Computed values

Crystal, Space group, Case, Theory, Remark, Result
NaCl-type BiY, -, "(001)-oriented surface, 15.8 Å thick film", DFT-PBE, -, work function 4.01 eV
ordered In1.5Al0.5O3, "R3, #146", "neutral indium antisite on the aluminum site, 40-atom supercell, elemental reference states", RPBE+D3, doubtful: it includes the strain energy of another functional's geometry, formation energy 3.96 eV